PBEsol on HSE06 geometries run on GeO2 on Ge(001), Ge dangling bond (backed by two Ge and one O) with added F (charge 0; 0.1 Å into the Ge from the interface; nearest its centre are F at 0.9 Å, Ge at 0.9 Å and O at 2.1 Å) in a stack (remark: atoms' shifts narrowly missed their lab check; one small model of the interface) finished: change in initial-state Ge 2p binding energy caused by the defect at one atom 4.1 Å from its centre = -0.09 eV, change in initial-state Ge 2p binding energy caused by the defect at one atom 4.4 Å from its centre = 0.03 eV, change in initial-state O 1s binding energy caused by the defect at one atom 4.4 Å from its centre = -0.10 eV, change in initial-state Ge 2p binding energy caused by the defect at one atom 4.6 Å from its centre = 0.04 eV, change in initial-state O 1s binding energy caused by the defect at one atom 4.6 Å from its centre = -0.03 eV
PBEsol on HSE06 geometries run on HfO2/SiO2 on s-Si0.75Ge0.25(001) (pseudomorphic to Si), Si dangling bond (backed by two Ge and one O) with added OH (charge 0; 0.4 Å into the amorphous SiO2 from the Si0.75Ge0.25/SiO2 interface at the channel's lower face; nearest its centre are O at 0.5 Å, H at 1.0 Å and Si at 1.3 Å) in a stack (remark: atoms' shifts narrowly missed their lab check; one small model of the interface; the alloy is an ordered stand-in) finished: change in initial-state Ge 2p binding energy caused by the defect at one atom 4.2 Å from its centre = 0.00 eV, change in initial-state Si 2p binding energy caused by the defect at one atom 4.2 Å from its centre = 0.00 eV, defect-induced ΔEB(Si 2p) (initial state, averaged over 2 atoms 4.4 Å from the defect center) = 0.03 eV, defect-induced ΔEB(Si 2p) (initial state, averaged over 2 atoms 4.9 Å from the defect center) = -0.01 eV
PBEsol on HSE06 geometries run on SiO2 on relaxed Si0.25Ge0.75(001), Ge dangling bond (backed by two Ge and one Si) (charge -1; 0.3 Å into the Si0.25Ge0.75 from the interface; nearest its centre are Ge at 0.0 Å, Si at 2.4 Å and Ge at 2.5 Å) in a stack (remark: atoms' shifts narrowly missed their lab check; one small model of the interface; the alloy is an ordered stand-in) finished: change in initial-state Ge 2p binding energy caused by the defect at one atom 0.0 Å from its centre = -1.12 eV, change in initial-state Si 2p binding energy caused by the defect at one atom 2.4 Å from its centre = -0.66 eV, initial-state Ge 2p core-electron binding energy shift (ΔCEBE) induced by the defect on one atom lying 2.5 Å from its centre, the lower in value of 2 classes at that radius = -0.57 eV, defect-induced Ge 2p BE shift without final-state effects (one atom 2.5 Å from the defect center, higher signed value of the 2 site types there) = -0.51 eV, change in initial-state O 1s binding energy caused by the defect at one atom 3.2 Å from its centre = -0.31 eV, change in initial-state O 1s binding energy caused by the defect at one atom 3.3 Å from its centre = -0.50 eV